Simulation summary

Calculations on ordered Ga0.25Al0.75P0.5As0.5 (space group Pmm2, no. 25) with PET-OMat-S (machine-learned potential) yield a ΔEf of -0.5 eV/atom.
Calculations on ordered Sc3Al0.5Ga0.5N (space group Fm-3m, no. 225) with HSE06 yield a ΔEf of -1.2 eV/atom.
With PET-OMAD-S (machine-learned potential), we obtain for Y2C3N6 (space group C2/m) a ΔEf of -0.9 eV/atom.
Calculations on NbAsP (space group C2/m, no. 12) with N12 yield a ΔEf of -0.7 eV/atom.
With HSE06, we obtain for TiV2 (space group Cmmm, no. 65) a ΔEf of 0.1 eV/atom.
Calculations on YInW2O8 (space group P-3m1, no. 164) with r2SCAN yield a ΔEf of -2.5 eV/atom.
With MS2, we obtain for ordered Ta0.5Nb0.5Si2 (space group Cm, no. 8) (remark: doubtful: it includes the strain energy of another functional's geometry) a ΔEf of 0.0 eV/atom.
Calculations on EuZn2GaSi (space group I4mm, no. 107) with TM yield a ΔEf of -0.5 eV/atom.